We ran r2SCAN + Kubo-Greenwood on PBEsol geometries on Re randomly substituted for Ta in cubic elemental tantalum (Ta) in Im3̄m (defect-to-lattice-site ratio 12.0:100, frozen ions, orientationally averaged) and found that its electrical resistivity in the T → 0 limit is 11.6 uOhm cm and its residual electrical resistivity normalized by defect concentration is 0.97 μΩ cm per % of sites.
When Al(N(CH3)2)I2 adsorbed on Al/Cu-terminated η2-CuAl(001) (axes b < c < a) is calculated with rev-vdW-DF2, the adsorption zero-point energy difference, adsorbed minus free state is 0.03 eV, the total net Bader charge summed over the adsorbate atoms is -0.39 e, the ΔΦ_ads at an area of 1.23 nm² per adsorbate is 0.22 eV and the highest harmonic vibrational frequency of the adsorbate is 3016 cm⁻¹.
When Y,H-codoped polar orthorhombic ZrO₂ (Pca2₁) with Y on 3.12% of cation sites and H on 1.56% of anion sites (zero external stress, one Zr₃₁YO₆₃H SQS supercell, one domain, index 1 for the long axis and 3 for the polar axis, pointing along P relative to fluorite) is calculated with HSE06 hybrid DFT (remark: not checked against measurements), the piezoelectric coefficient d33 is -1.5 pm/V, the piezoelectric coefficient d31 is -4.0 pm/V, the piezoelectric coefficient d32 is -2.5 pm/V, the piezoelectric coefficient d15 is -3.7 pm/V, the piezoelectric coefficient d24 is 7.1 pm/V and the substrate-clamped piezoelectric response d33,f along c is -3.40 pm/V.
We ran DFT (PBEsol) on the band of the antisymmetric N-H stretch of weakly hydrogen-bonded NH2 bonded to Hf and Si (2 modes per cell) at the reacting site after the step N-HfCl3* + N2H4 → N-HfCl2(NHNH2)* + HCl (earlier: HfCl4 binds at N-H and loses Cl as HCl) on (0001)-oriented β-Si₃N₄ with 6.0 NH₂ and 6.0 NH surface species per nm² (supercell cross-section 1.5 nm²) (remark: not checked against measurements; the product may have lower forms; rough, from few k-points) and found that its IR intensity per cell summed over both in-plane directions is 200 km/mol.
When the [11̄0] step on the (110) surface of cubic elemental rhodium (Rh) in Fm3̄m (no reconstruction, monolayer-high) is calculated with DFT (PBEsol) (remark: the same calculation in r2SCAN+rVV10 missed its lab check; not converged with the slab's thickness or the k-mesh), the formation energy per unit step length extrapolated to the non-interacting step limit from terrace widths between 5.7 and 13.2 Å is -0.7 meV/Å.
We ran transition-state theory on RPBE//r2SCAN+rVV10 on the reaction O-Zr(NMe2)2(OH)* + H2O → O-Zr(NMe2)(OH)2* + HNMe2 (co-reactant's ligand exchange; following O-H* + Zr(NMe2)4 → O-Zr(NMe2)3* + HNMe2 and then O-Zr(NMe2)3* + H2O → O-Zr(NMe2)2(OH)* + HNMe2; the grafted Zr is bonded to one O and one OH of the surface) on (101)-oriented alpha-cristobalite SiO₂ with a silanol number of 4.9 OH/nm2 (all single silanols) (slab area 1.63 nm² per cell) (remark: r2SCAN+rVV10 missed its lab check on barriers; a barrierless path may exist; a lower path may exist) and found that its base-10 logarithm of the forward reaction rate (s⁻¹ per vacant site) for the gaseous reactant at 1 Torr and 300 °C is 0.9, its base-10 logarithm of the forward reaction rate (s⁻¹ per vacant site) for the gaseous reactant at 1 Torr and 400 °C is 1.2, its log10(kf/s⁻¹) at 100 °C starting from the adsorbed pre-reaction complex is 8.7, its log10(kf/s⁻¹) at 200 °C starting from the adsorbed pre-reaction complex is 9.6 and its log10(kf/s⁻¹) at 300 °C starting from the adsorbed pre-reaction complex is 10.2.
We ran HSE06 hybrid DFT on the indium-nickel pair (In_Si–Niᵢ) in elemental silicon (Si) (μ_tot(q = 0) = 1 μB, μ_tot(q = -1) = 0 μB, q = 0 in a metastable atomic configuration) (remark: such values missed their lab check) and found that its emission FWHM at 0 K for electron capture in charge state 0 is 0.12 eV and its emission linewidth at 0 K for hole capture by the -1 charge state is 0.11 eV.
We ran HSE06 on r2SCAN geometries on a Ga atom (bonded to 4 O at 1.81 to 1.87 Å) in non-crystalline Ga-Zn oxide of metal composition Ga:Zn = 2:1 (quenched sample no. 8, free of defects) (remark: such values missed their lab check; a learned potential made the glass; the sign means little, as η is near 1) and found that its NQCC C_Q for Ga-71 is 12.1 MHz.
When a Zn atom (neighbours O at 1.92, 2.01 and 2.03 Å; H at 1.66 Å; nearest metal Zn at 2.94 Å; 1.66 Å from the defect) at interstitial H (charge -1; as H on metal; nearest metals Zn at 1.7 Å, Zn at 1.8 Å, Zn at 2.2 Å, Zn at 2.7 Å and Zn at 2.7 Å) in non-crystalline In-Zn oxide of metal composition In:Zn = 1:5 is calculated with r2SCAN meta-GGA (remark: such values missed their lab check; a learned potential made the glass; usually not the lowest form at this charge), the zinc-67 quadrupolar coupling C_Q is 30.7 MHz and the quadrupolar asymmetry is 0.32.
When an O atom (bonded to 4 Zn; 3.47 Å from the defect) at interstitial H (charge +1; as a hydroxyl; nearest metals Zn at 2.3 Å, Zn at 2.3 Å, Zn at 2.4 Å, Zn at 2.6 Å and Zn at 2.9 Å) in non-crystalline Ga-Zn oxide of metal composition Ga:Zn = 1:5 is calculated with r2SCAN meta-GGA (remark: such values missed their lab check; a learned potential made the glass), the ¹⁷O C_Q is -2.61 MHz and the quadrupolar asymmetry is 0.12.
When aluminum-site potassium in aluminium nitride (AlN) (charge +1, spin 3/2, about C3v symmetry, nucleus: Al with 4 N at 1.86 to 1.91 Å, 1.91 Å from the atom with the most spin, mean of 3 alike) is calculated with HSE06 hybrid DFT (remark: a state with opposed spins is lower; the ground state is unsure; the isotropic part lacks core polarization), the isotropic ²⁷Al HFCC is -7.59 MHz and the ²⁷Al anisotropic hyperfine constant b (A∥ = a + 2b) is 0.25 MHz.
We ran DD-RSH-CAM on arsenic-site calcium in α-diarsenic triselenide (site 4e (3 × Se, mean bond length 2.42 Å)) (remark: this method missed its lab check) and found that its ε(-/+) − Ev is 0.97 eV and its Ec − ε(-/+) is 1.19 eV.